* Cl-covered Si(001)-2×1, reaction SiH4(g) + Cl* → SiH3* + HCl(g) (exchange with a surface group; the two bonds swap partners) at a surface Ge atom next to Ge, 2.36 nm² cell: HSE06-D3(BJ)//r²SCAN+rVV10 (remark: not checked against measurements; other bonds change too) reaction energy after desorption of the gaseous product, relative to the separated reactants 0.08 eV, product-complex energy relative to the separated reactants (products adsorbed, not yet desorbed) 0.19 eV
* amorphous SiO2 film surface with an areal OH density of 4.1/nm², reaction O-H* + Hf(OiPr)4 → O-Hf(OiPr)3* + iPrOH (Hf(OiPr)4 = tetraisopropoxohafnium) at a full inhibitor layer of bis(dimethylamino)dimethylsilane (bound by SiMe2(NMe2)2 + H* → SiC4H12N* + C2H7N; 2.1 per nm²), 1.45 nm² of surface per supercell: r²SCAN+rVV10 (remark: not checked against measurements; one patch of a glass that a learned potential made; the separated products may be too high; the slab has a lower form) overall energy change of reaction from isolated reactants to isolated products -0.27 eV
* Al(CH2CHCH2)(CH3)* → Al(CH3)* + CH2CHCH2* on Al/Rh-terminated RhAl(110): optB88-vdW//rev-vdW-DF2 (remark: this method puts whole depositions too far uphill) surface reaction energy ΔE, each adsorbate in its own cell -0.46 eV
* conversion of Al(CH3CH(CH2)CH3)2* and TiF4* to Al(CH3CH(CH2)CH3)2F* and TiF3* on aluminum-terminated γ-TiAl(110): r²SCAN+rVV10//rev-vdW-DF2 (remark: this method puts whole depositions too far uphill; the energy of spin polarization is rev-vdW-DF2's; the slab's lower magnetic state isn't used) surface reaction energy ΔE, each adsorbate in its own cell 0.51 eV
* amorphous Al2O3 film surface with an areal OH density of 7.2/nm², reaction O-H* + RuCp2 → O-Ru(C5H5)* + CpH (RuCp2 = bis(cyclopentadienyl)ruthenium), 1.11 nm² of surface per supercell: optB88-vdW//r²SCAN+rVV10 (remark: not checked against measurements; one patch of a glass that a learned potential made; the slab has a lower form) energy change of reaction from isolated reactants to adsorbed products 0.34 eV, overall energy change of reaction from isolated reactants to isolated products 1.33 eV, product desorption energy 0.99 eV
* splitting of chemisorbed MoOBr into adsorbed MoO and a bromine adatom on Si-terminated MoSi2(112) with the tetragonal structure: r²SCAN+rVV10//rev-vdW-DF2 (remark: this method puts whole depositions too far uphill) surface reaction energy ΔE, each adsorbate in its own cell 0.23 eV
* dissociation of Al(CH3CH(CH2)CH3)Cl* into Al(CH3CH(CH2)CH3)* and Cl* on Al/Ni-terminated NiAl(110): r²SCAN+rVV10//rev-vdW-DF2 (remark: this method puts whole depositions too far uphill) surface reaction energy ΔE, each adsorbate in its own cell 0.33 eV
* H-free amorphous silicon oxycarbide with 9 at.% C (Si42C10O64 model), reaction Si-C + H2O → Si-OH + H-C of one molecule with one Si-C bond, on average for 3 bonds taken as representative: PBE0-D3(BJ) on r²SCAN+rVV10 geometries (remark: the same calculation in r2SCAN+rVV10 missed its lab check on reaction energies; the glass is a bond-switching model) ΔE_r with respect to the isolated gas molecule and the empty glass host (exothermic if < 0) 0.74 eV
* scission of surface-bound RuO(C2H5)F3 into surface-bound RuOF3 and C2H5 on Ru(0001): r²SCAN+rVV10//rev-vdW-DF2 (remark: this method puts whole depositions too far uphill) surface reaction energy ΔE, each adsorbate in its own cell -0.22 eV
* Mo(110) clean surface, reaction MoOCl4 → MoOCl3* + Cl* (dissociative adsorption), slab model with a 1.12 nm² lateral cell: rev-vdW-DF2//r²SCAN+rVV10 (remark: not checked against measurements) energy of reaction, from isolated reactants to product -5.94 eV
* the reaction CH2* → CH* + H* on Ni/Si-terminated NiSi(010) (axes b < a < c): optB88-vdW//rev-vdW-DF2 (remark: not checked against measurements) surface reaction energy ΔE, each adsorbate in its own cell 0.22 eV
* clean Cu(111) surface, reaction HfCp(NMe2)3 → C11H22HfN3* + H* (by C-H scission; HfCp(NMe2)3 = (cyclopentadienyl)tris(dimethylamido)hafnium) at a full inhibitor layer of HCOOH (bound by HCOOH → CHO2* + ½ H2; 6.7 per nm²), 1.48 nm² of surface per supercell: r²SCAN+rVV10 (remark: not checked against measurements; the inhibitors move aside, over an unknown barrier) energy change of reaction from isolated reactants to adsorbed products -0.94 eV
* EtCp + O → cyclo[C(CHCH3)CHCHCHCH] + OH (all species adsorbed on Rh(211)): r²SCAN+rVV10//rev-vdW-DF2 (remark: not checked against measurements; the slab's lower magnetic state isn't used) surface reaction energy ΔE, each adsorbate in its own cell -0.61 eV
* H abstraction from adsorbed cyclo[CH2CH2CH2CH2CH] giving adsorbed cyclo[CH2CH2CH2CHCH] and adsorbed H on Ru/Si-terminated CsCl-type RuSi(110): rev-vdW-DF2 (remark: not checked against measurements) surface reaction energy ΔE, each adsorbate in its own cell -0.19 eV
* scission of surface-bound Ir(CH2CHCH2)(CO)2 into surface-bound Ir(CH2CHCH2)(CO) and CO on Ir(111): r²SCAN+rVV10//rev-vdW-DF2 (remark: this method puts whole depositions too far uphill) surface reaction energy ΔE, each adsorbate in its own cell -0.33 eV
* surface reaction Mo(NH2)(OH)(ads) → Mo(NH)(OH)(ads) + H(ads) on the Mo/N-terminated (001) plane of β-Mo2N: r²SCAN+rVV10//rev-vdW-DF2 (remark: this method puts whole depositions too far uphill; the program warned about an electronic state) surface reaction energy ΔE, each adsorbate in its own cell -0.16 eV
* the reaction Ta(N(CH3)2)(NH)* → Ta(N(CH3)2)* + NH* on N-terminated ε-TaN(10-11): optB88-vdW//rev-vdW-DF2 (remark: this method puts whole depositions too far uphill) surface reaction energy ΔE, each adsorbate in its own cell 0.32 eV
* the reaction CCHCHCCHC* → CHCCHCHC* + C* on Si-terminated C49-TiSi2(021) (axes a < c < b): RPBE//rev-vdW-DF2 (remark: not checked against measurements) surface reaction energy ΔE, each adsorbate in its own cell -0.05 eV
* amorphous HfO2 film surface with an areal OH density of 6.7/nm², reaction O-H* + HfCl4 → O-HfCl3* + HCl at a full inhibitor layer of bis(dimethylamino)dimethylsilane (bound by SiMe2(NMe2)2 + H* → SiC4H12N* + C2H7N; 1.7 per nm²), 1.19 nm² of surface per supercell: optB88-vdW//r²SCAN+rVV10 (remark: not checked against measurements; one patch of a glass that a learned potential made; other bonds change too) energy change of reaction from isolated reactants to adsorbed products -2.20 eV, overall energy change of reaction from isolated reactants to isolated products -1.76 eV
* Si(100) (2×1) reconstructed surface with every dimer atom capped by one H, reaction Si-H* + Hf(NEtMe)4 → Si-NEtMe* + HfH(NEtMe)3 (Hf(NEtMe)4 = tetrakis(ethylmethylamido)hafnium), 1.18 nm² of surface per supercell: optB88-vdW//r²SCAN+rVV10 (remark: not checked against measurements) energy change of reaction from isolated reactants to adsorbed products -0.72 eV, overall energy change of reaction from isolated reactants to isolated products 0.35 eV, product desorption energy 1.06 eV
* amorphous Si3N4 film surface with NH2 and NH site densities of 4.3 and 4.3 nm⁻², respectively, reaction N-H* + SiCl4 → N-SiCl3* + HCl, 1.16 nm² of surface per supercell: optB88-vdW//r²SCAN+rVV10 (remark: not checked against measurements; its edge-sharing tetrahedra may be unusually reactive; one patch of a glass that a learned potential made; the adsorbed by-product has given its proton to another atom; the slab has a lower form) energy change of reaction from isolated reactants to adsorbed products -1.94 eV, product desorption energy 1.31 eV
* bare Co(0001), etch step ClF3(g) → Cl (on 3 Co) + 3 F (each on 3 Co) (ClF3 breaking its Cl-F bond), 0.84 nm² cell: rev-vdW-DF2//r²SCAN+rVV10 (remark: not checked against measurements) reaction energy referenced to the separated reactants -9.08 eV
* reaction CH3C(CH2)CH3* → CH3C(CH2)CH2* + H* on Al-terminated RuAl(100) precovered with 1.9 tmm per nm², 1.07 nm² cell, tmm: trimethylenemethane: rev-vdW-DF2 (remark: not checked against measurements) surface reaction energy ΔE, each adsorbate in its own cell -0.32 eV
* surface reaction CCN(ads) → CN(ads) + C(ads) on Si-terminated IrSi(011) (lattice constants b < a < c): optB88-vdW//rev-vdW-DF2 (remark: not checked against measurements) surface reaction energy ΔE, each adsorbate in its own cell 0.76 eV